When C4 Os1 Sc3 in Immm (r2SCAN-optimized geometry with lattice parameters a < b < c) is calculated with PBEsol, the product of bulk resistivity and electron mean free path for current along a, with constant mean free path is 26.4 ×10⁻¹⁶ Ω m², the ρ₀λ product along b (constant mean free path approximation) is 8.71 ×10⁻¹⁶ Ω m², the ρλ along the c axis at constant λ is 44.2 ×10⁻¹⁶ Ω m² and the ρ·λ (constant-MFP model, with ρ taken as 3/Tr σ) is 17.1 ×10⁻¹⁶ Ω m².
When an N atom (in C7H12HfNO2; bonded to 2 C and Hf; accepting an H bond from O) of the adsorbed product of the step O-Hf(C5H5)(NMe2)2* + H2O2 → O-Hf(C5H5)(NMe2)(OOH)* + HNMe2 (earlier: HfCp(NMe2)3 binds at O-H and loses NMe2 as HNMe2) on hydroxylated α-cristobalite SiO₂(101) (single silanols, 4.9 OH/nm²) (adsorbed at an areal density of 0.61/nm²) is calculated with PBEsol ΔSCF on r²SCAN+rVV10 geometries (remark: not checked against measurements; the product may have lower forms), the N 1s binding energy shift vs. N bound to 2 C and Hf in HfCp(NMe2)3 vapor is 0.22 eV.
We ran RPBE on r²SCAN+rVV10 geometries on a single Ti atom on free-standing graphene with a V4 pore formed by removing a C atom together with its three nearest neighbours, 6 rim atoms each capped by one H (remark: not checked against measurements; leaving the opening costs more) and found that its barrier to cross the sheet from its landing position is 0.38 eV and its permeation barrier across the sheet, referenced to the lowest-energy site is 0.30 eV.
We ran RPBE on r²SCAN+rVV10 geometries on ferroelectric t-PbTiO₃(001) (P4mm) between (001)-oriented platinum plates with no voltage across them (17 cation planes thick, ending in PbO, fcc Pt strained to fit the film, abrupt single-domain model, with Ca in place of all the outermost cations at its top interface) (remark: not checked against measurements; carriers spilled into the film in r2SCAN+rVV10, so barriers and fields reflect a pinned band edge, not the interface) and found that its up-minus-down polarization difference in n-type SBH, averaged over both electrodes is -0.81 eV.
We ran r²SCAN+rVV10//rev-vdW-DF2 on CHOH* on Si-terminated IrSi(011) (setting with b < a < c) (remark: the same calculation in rev-vdW-DF2 missed its lab check) and found that its E_f [CH₄(g)/H₂O(g)/H₂(g) reference] is 1.42 eV.
When a surface Si atom (bonded to 3 Si, and to Cl of the adsorbate; 0.3 Å below the adsorbate-free surface's top heavy atom; one of 2 alike) beside reacted SOCl2 (split into OS (on Si) and 2 × Cl (on Si)) on bare (100)-oriented silicon surface with asymmetric dimers in a primitive (2×2) pattern (adsorbed at an areal density of 0.85/nm²) is calculated with r²SCAN ΔSCF on r²SCAN+rVV10 geometries (remark: its lab check passed, but had no case like this; other products may be lower), the Si 2p3/2 XPS peak position on a binding-energy scale zeroed at the adsorbate-free surface's vacuum level and calibrated with one measured line is 105.02 eV, the ΔE_B(Si 2p3/2) relative to the substrate line is 0.78 eV, the initial-state term of ΔE_B(Si 2p3/2) relative to the substrate line is 0.56 eV and the Si 2p3/2 final-state shift vs. the substrate line is 0.22 eV.
When the reaction 1/2 H2(g) → H(surface) on rhodium (111) surface, bare before adsorption, with 16.1 × 10¹⁴ H atoms/cm² adsorbed (0.75 nm² surface cell) is calculated with rev-vdW-DF2//r²SCAN+rVV10 (remark: r2SCAN+rVV10 missed its lab check; r2SCAN+rVV10's magnetism here may be an artefact), the mean reaction energy between zero coverage and this coverage is -0.48 eV and the mean ΔE_rxn from 12.1 nm⁻² up to this coverage is -0.42 eV.
When the reaction Hacac* → acac* + H* on Al-terminated RuAl(100) (Hacac: acetylacetone (enol), acac: acetylacetonate) is calculated with RPBE//rev-vdW-DF2 (remark: not checked against measurements), the energy change of the surface reaction, each species adsorbed on its own is -0.14 eV.
When TaI₂(ads) → TaI(ads) + I(ads) on ε-TaN(101̄1) (N termination) is calculated with r²SCAN+rVV10//rev-vdW-DF2 (remark: this method puts whole depositions too far uphill), the energy change of the surface reaction, each species adsorbed on its own is -0.23 eV.
We ran harmonic transition-state theory on rev-vdW-DF2 on C6* (chain) → CCCC* + C2* on Al-terminated Al₃Ti(110) (chain-C6: a chain of bare carbon atoms) (remark: this method missed its lab check on barriers) and found that its base-10 logarithm of the forward reaction rate constant in s⁻¹ at 200 °C is 2.6, its base-10 logarithm of the forward reaction rate constant in s⁻¹ at 300 °C is 4.4, its base-10 logarithm of the forward reaction rate constant in s⁻¹ at 400 °C is 5.6 and its log10 of the reverse reaction rate per site in s⁻¹ at unit coverages and 300 °C is 7.1.
When wurtzite GaN with 4.17% Zn and 4.17% Sn on the cation sublattice (no applied stress, one SQS realization with cell contents Ga₄₄Zn₂Sn₂N₄₈) is calculated with r²SCAN+rVV10, the mean BEC of Ga perpendicular to c is 2.65 e, the average Born effective charge of Ga along the c axis is 2.78 e, the mean BEC of Zn perpendicular to c is 1.90 e, the average Born effective charge of Zn along the c axis is 2.00 e, the mean BEC of Sn perpendicular to c is 3.24 e and the average Born effective charge of Sn along the c axis is 3.46 e.
When the gas-phase reaction e + La(OH)₃ → OH⁺ + La(OH)₂ + 2e is calculated with PBE0-D3(BJ)//ωB97X-D3(BJ) (remark: not checked against measurements), the thermodynamic energy threshold E_thr at 0 K is 17.95 eV.
We ran rev-vdW-DF2 on the reaction RuO(EtCp)* → Ru(EtCp)* + O* on Ru(10-15) (remark: this method missed its lab check) and found that its E_TS − E_IS, with the adsorbed reactant as initial state is 0.49 eV.
We ran LAK on r²SCAN geometries on 4H-SiC (P63mc) with B on 2.08% of the Si sites (1.0×10²¹ cm⁻³) (periodic array of neutral dopants, site beside 4 C (hexagonal), at the undoped r2SCAN lattice, site symmetry 3m, no spin-orbit coupling) (remark: not checked against measurements; another form is close in energy, and other methods may prefer it) and found that its E_V − E_F is 0.159 eV and its CBM position above E_F is 3.136 eV.
We ran ωB97M-V/SMD//B3LYP-D4 on the intermediate in the aqueous cleavage of the Si-H bond of Si(OH)2F-H by water (3 further explicit waters, in pure water, associative path; at this point: adduct) and found that its WBI(Si–H_leaving) is 0.82, its IAO partial charge of the central Si is 1.68 e and its IAO atomic charge on the departing H atom is -0.26 e.
We ran HSE06 on V_O–Hᵢ in hexagonal La₂O₃ (minimum-energy configuration at every charge state) (remark: the supercell may bias an open shell's anisotropy; not checked against measurements) and found that its hydrostatic strain-induced shift in formation energy for charge state q = -3 at ΔV/V = -1.5%, with E_F at the valence band maximum is 122 meV, its hydrostatic strain-induced shift in formation energy for charge state q = -3 at ΔV/V = +1.5%, with E_F at the valence band maximum is -140 meV, its E_form(ε_biax = -2%) − E_form(ε_biax = 0), (001) plane, q = -3, E_F = E_V is 183 meV, its E_form(ε_biax = +2%) − E_form(ε_biax = 0), (001) plane, q = -3, E_F = E_V is -537 meV, its formation energy change ΔE_form at the VBM for defect charge -3 (uniaxial stress ∥ [100], -1% strain) is -82 meV and its formation energy change ΔE_form at the VBM for defect charge -3 (uniaxial stress ∥ [100], +1% strain) is -76 meV.
We ran r²SCAN on r²SCAN+rVV10 geometries on a surface Ni atom (bonded to 6 Al and 4 Ni, and to C of the adsorbate; 0.1 Å above the adsorbate-free surface's top heavy atom) beside intact adsorbed CF2 on clean NiAl(110) (adsorbed at an areal density of 1.08/nm²) (remark: at best metastable, as a reacted form is lower) and found that its Q_Bader of Ni (ground state) is -1.19 e and its Bader charge of Ni with the core hole (hole charge included) is -0.53 e.
We ran r²SCAN-D4//ωB97X-D3(BJ) on the gas-phase dissociative electron attachment e⁻ + Si(NEtMe)(OMe)2 → Si(OMe)2 + NEtMe⁻ (remark: not checked against measurements) and found that its thermodynamic energy threshold E_thr at 0 K is 1.47 eV.
We ran r²SCAN on a Zn atom (neighbours O at 1.92, 1.97 and 2.04 Å; H at 1.67 Å; nearest metal In at 3.07 Å; 1.67 Å from the defect) at an O vacancy holding one H (charge -1; as H on metal; the missing O was bonded to 3 In and 1 Zn; nearest metals Zn at 1.9 Å, In at 2.2 Å, In at 2.6 Å, In at 3.1 Å and Zn at 3.7 Å) in amorphous In-Ga-Zn-O (In:Ga:Zn = 1:1:2) (remark: such values missed their lab check; a learned potential made the glass; metals trap two of the electrons, and in HSE06 such forms are almost never as stable as charge +1; includes a lasting rearrangement of the glass) and found that its nuclear quadrupole coupling constant C_Q of ⁶⁷Zn is -15.5 MHz and its asymmetry η_Q of the quadrupole coupling tensor is 0.20.
We ran RPBE-D3//r²SCAN+rVV10 on acetylacetone (enol) adsorbed on Si0.5Ge0.5(100)-(2×1), with one H on each dimer atom (molecularly adsorbed at 0.82 per nm²) (remark: not checked against measurements; one random arrangement of the alloy; at best metastable, as a reacted form is lower in r2SCAN+rVV10) and found that its energy of adsorption, negative when adsorption is favorable is -0.33 eV.
When C at the Σ9 (114)[1-10] symmetric tilt grain boundary in fcc Ir (most stable site, one solute atom per 1.25 nm²) is calculated with r²SCAN, the smallest C-Ir spacing around the C solute is 1.96 Å, the Bader charge of the C solute is -0.59 e and the C solute Voronoi volume is 10.5 Å^3.
We ran PBE0-D3(BJ)//ωB97X-D3(BJ) on cleavage of the CH₂F–CHF bond in gas-phase CH₂FCHF (parent molecule: 1,2-difluoroethyl radical) (remark: not checked against measurements) and found that its bond dissociation energy at 0 K is 4.01 eV.
When a two-atom system of uncharged S and Ar in free space (interaction energy as a fraction of the bare internuclear repulsion, lowest state identified) is calculated with scalar-relativistic r²SCAN (remark: not checked against measurements), the ratio of the interatomic potential to the unscreened nuclear Coulomb repulsion at 1 Å is 0.0198, the ratio of the interatomic potential to the unscreened nuclear Coulomb repulsion at 1.1 Å is 0.0138, the ratio of the interatomic potential to the unscreened nuclear Coulomb repulsion at 1.2 Å is 0.00951, the ratio of the interatomic potential to the unscreened nuclear Coulomb repulsion at 1.3 Å is 0.00652, the ratio of the interatomic potential to the unscreened nuclear Coulomb repulsion at 1.4 Å is 0.00447 and the ratio of the interatomic potential to the unscreened nuclear Coulomb repulsion at 1.5 Å is 0.00308.
When an isolated slab with 8 metal-atom layers built from bulk ferroelectric Pca21 ZrO₂ in the (110) orientation (polar axis along c, 1 NH₃ adsorbed on each surface per 37 Å² cell) is calculated with r²SCAN+rVV10 (remark: not checked against measurements), the surface energy σ (mean of both faces, relative to the crystal and free NH3 at 0 K) is 1.22 J/m², the energy above the monoclinic bulk (space group P21/c), with NH₃ referenced to the free molecule at 0 K is 389.8 meV per cation, the ΔE_bulk of the parent phase relative to the m-phase (P21/c) is 34.8 meV per cation and the average adsorption energy E_ads per NH₃ molecule, referenced to the clean slab (negative if favourable) is -1.533 eV.
We ran HSE06 on r²SCAN geometries on ZnO (P63mc) with In on 2.08% of the Zn sites (8.8×10²⁰ cm⁻³) (periodic array of neutral dopants, at the undoped r2SCAN lattice, no spin-orbit coupling) (remark: not checked against measurements) and found that its electron–dopant scattering potential (rms matrix element × cell volume) for states 0.60 Å⁻¹ apart and 1.05 eV from the band edge is 130 eV Å³.
When the reaction between adsorbed Si₂H₆ and adsorbed F giving adsorbed SiH₃SiH₂ and adsorbed HF on Si-terminated C49-TiSi₂(021) (indexed with a < c < b) is calculated with rev-vdW-DF2 (remark: this method missed its lab check; a lower path, on which other bonds change too, may exist), the activation barrier with respect to the separately adsorbed reactants is 1.38 eV.
When Re_4 cluster on the clean α-Al₂O₃(0001) surface (putative global minimum, unreacted with the surface) is calculated with r²SCAN+rVV10 (remark: this method missed its lab check; the flat form isn't level), the average adatom–adatom binding energy per atom of the cluster, isolated-adatom reference (positive = attractive) is 2.85 eV, the energy to remove one atom from the cluster as an isolated adatom is 4.11 eV, the ΔE per atom relative to bulk metal is 3.41 eV, the cohesive energy per atom of the adsorbed cluster, including its bonding to the surface, vs. free atoms (positive = bound) is 4.55 eV and the energy required to break up into separate 2- and 2-atom clusters on the surface is 3.65 eV.
When gaseous HOF (name: hypofluorous acid) is calculated with ωB97M-V without VV10//ωB97X-D3(BJ), the dipole moment is 1.92 D.
We ran r²SCAN on polar orthorhombic (Pca2_1) HfO₂, La on 6.25% of cation sites, Sc on 6.25% of cation sites, compensating O vacancies on 3.12% of O sites (zero stress, single Hf₂₈La₂Sc₂O₆₂ SQS, single domain, axis 1 ∥ long axis, axis 3 ∥ P (fluorite reference)) (remark: not checked against measurements) and found that its elastic constant C44 is 85 GPa, its elastic constant C55 is 72 GPa and its elastic constant C66 is 107 GPa.
When a Zr_C center in 3C-SiC in F4̄3m is calculated with DD-RSH-CAM (remark: a charge may not be stable), the highest stable charge state is 4 e.
When substoichiometric polar Pca2_1 ZrO₂ with uncompensated oxygen vacancies occupying 3.12% of the O sublattice (Pbcm-mediated uniform switching, O displaced through the metal planes, Zr₃₂O₆₂ supercell, no external stress) is calculated with PBEsol (remark: not checked against measurements), the activation barrier for ferroelectric switching is 112.8 meV per formula unit, the energy offset of the reversed-polarization state from the starting state, without dopant migration is 2.4 meV per formula unit and the P_s along c (ΔP/2) is 64.1 μC cm⁻².
We ran HSE06 on W on Hf's site in HfZrO4 in Pc (net spin 1 μB at charge +1 and 2 μB at charge 0) and found that its ΔQ (+1/0) is 1.58 amu^½ Å and its ΔR_max between charge states +1 and 0 is 0.11 Å.